First-principles data

Within HSE12s, orthorhombic iridium germanide IrGe2 (#58) is found to have a DOS near EF (about ±0.2 eV) of 0.289 states/eV per atom.
Within LDA, tetragonal Mo-Cu-Zn compound MoCu3Zn2 (#123) is found to have a DOS near EF (about ±0.2 eV) of 0.450 states/eV per atom.
orthorhombic Rh-Ag-Cu compound RhAgCu2 (#25) was studied in PBEsol, where its intrinsic resistivity at 300 K equals 11 micro-ohm cm.
Within HSE06, Lu3As2S (P-3m1) is found to have a lowest zone-centre optic mode frequency (negative when imaginary) of 75.16 cm^-1.
CsHgInBr6 (P312) (on the lattice of CsHgInCl6) was studied in PBEsol, where its calculated band gap equals 2.5 eV.
orthorhombic Ir-Cu-Ni-Al compound Ir2CuNiAl4 (#21) was studied in HSE06, where its volume per atom equals 13 A^3/atom.
Within HSEsol, tetragonal Ta-V-Nb-Ru compound TaVNbRu (#99) is found to have a lowest zone-centre optic mode frequency (negative when imaginary) of 139.0 cm^-1.
Within PBEsol, rhombohedral Ga8PAs6Sb (#160) is found to have a volume per atom of 23 A^3/atom.
cubic Ca-Y-Cu-Ag compound CaYCuAg (#216) (on the lattice of CaYAuAg) was studied in r2SCAN, where its calculated band gap equals 0.0 eV.
monoclinic Ca2SiSe5 (#8) was studied in PBEsol, where its calculated smallest valence-to-conduction band gap at the same k-point equals 0.380 eV.
orthorhombic GaAl2InP3As (#38) was studied in PBEsol+D3, where its mixing enthalpy with respect to Amm2 InGa3P3As and Amm2 InAl3P3As equals -2.576 meV atom⁻¹.
Within PBEsol, MgCd2ZnS4 (R3m) is found to have a lowest zone-centre optic mode frequency (negative when imaginary) of 34.45 cm^-1, an average electronic part of the relative permittivity of 5.702 and a long-wavelength index of refraction (isotropic average) of 2.388.
Within r2SCAN, rhombohedral manganese metasilicate (MnSiO3) (#148) is found to have a magnetic moment of 0.0 μB/atom.
Within GFN1-xTB (tight binding), rhombohedral Ga7P3As2Sb2 (#160) is found to have a c44 of 21.88 GPa, a Voigt-Reuss-Hill Poisson ratio ν_VRH of 0.314, an empirical-model Hv of 3.909 GPa, an isotropic aggregate VP of 4.516 km s⁻¹, a polycrystalline transverse sound velocity of 2.352 km s⁻¹ and a Debye temperature ΘD from the average sound velocity of 269.1 K.
Within PBEsol, tetragonal ordered MgSi0.5Sn0.5 (#139) is found to have a DOS near EF (about ±0.2 eV) of 0.360 states/eV per atom, an average Fermi velocity of 11.17 10⁵ m/s, a Hill-averaged shear modulus GH of 10.14 GPa, a Young's modulus (Voigt–Reuss–Hill average) of 28.73 GPa, a c11 of 63.33 GPa and a c12 of 60.16 GPa.
Within PBEsol, tetragonal Ti-Nb-Al compound TiNb2Al2 (#127) is found to have an enthalpy of formation of -0.3 eV per atom.
Within r2SCAN, tetragonal Ga4NPAs2 (#115) is found to have a unit-cell edge length a of 3.777 Å, a c of 10.55 Å, a ρ of 5.227 g/cm^3 and a mean distance to the closest neighbouring atom of 2.268 Å.
Within MACE-MPA-0 (machine-learned potential), Mg7S2Se3Te2 (R3m) (-1% biaxial strain in the (0001) plane) is found to have a ΔE vs. the undeformed cell of 1.467 meV atom⁻¹ and an avg. in-plane stress (+ = tension) of -0.846 GPa.
Within rVV10, monoclinic ordered NbS1.75Se0.25 (#8) is found to have a lowest zone-centre optic mode frequency (negative when imaginary) of 18.07 cm^-1.
orthorhombic ordered K0.25Rb0.75F2 (#71) was studied in r2SCAN+D3(BJ)-ATM, where its calculated band gap equals 0.0 eV.
Within r2SCAN, V2Pd2C (R-3m) is found to have a unit-cell edge length a of 2.854 Å, a c of 26.27 Å, a ρ of 8.780 g/cm^3 and a mean distance to the closest neighbouring atom of 2.265 Å.
Within PBEsol, monoclinic calcium silver phosphide CaAg2P (#8) is found to have an enthalpy of formation of -0.4 eV per atom.
hexagonal ordered BCl1.5I1.5 (#174) (at 0.5 GPa) was studied in r2SCAN+D3(BJ), where its volume per atom equals 33 A^3/atom.
Within SevenNet-0 (machine-learned potential), cubic Ta-Ti-Fe compound TaTiFe4 (#216) is found to have a K0 of 139 GPa.